First-principles data

When an In atom (bonded to 5 O; 3.42 Å from the defect) at an O vacancy holding two H (charge +2; as one H on metal and a hydroxyl; the missing O was bonded to 1 In, 1 Ga and 2 Zn; nearest metals Ga at 1.8 Å, In at 2.1 Å, Zn at 2.4 Å, Zn at 2.5 Å and In at 3.5 Å) in amorphous InGaZnO4 (cooled at 270 K/ps) is calculated with r2SCAN (remark: not checked against measurements; a learned potential made the glass; without the cell's charged background, about 0.2 eV higher per unit of positive charge; with the core hole its sign may differ), the In 1s binding energy shift in the initial-state approximation, relative to the In mean in the pristine film is 0.26 eV and the initial-state chemical shift of the In 1s XPS binding energy from the same atom's defect-free value is 0.04 eV.